Calculated properties

When an O atom (in CH3AlClO3; bonded to H and O; accepting an H bond from O, donating an H bond to Cl) of the adsorbed product of the step O-AlMeCl* + O3 → O-AlCl(CH2-OOOH)* (earlier: AlMe2Cl monomer binds at O-H and loses Me as CH4) on hydroxylated α-Al2O3(0001), with 15.3 bridging OH per nm² (coverage 0.73 per nm²) is calculated with r2SCAN on r2SCAN+rVV10 geometries (remark: the product may have lower forms; less sure, as electrons probably drifted into a level that the hole pulls down), the net Bader charge of the core-ionized oxygen atom, core-hole charge included is -0.50 e and the ΔN_Bader of the adsorbate (core-hole state minus ground state, overestimates charge transfer) is 0.12.